Ge4SeS3 in P-1, #2, O incorporated on the Se sublattice, ordered alloy / HSE / nearest-neighbour O–Ge distance, charge state 0: 1.98 Å / O displacement from the ideal lattice site, charge state 0: 0.62 Å
Ge4Se3S in P-1, #2, interstitial O atom, ordered alloy / HSE / nearest-neighbour O–Ge distance, charge state 0: 1.73 Å / nearest-neighbour O–Ge distance, charge state -2: 1.92 Å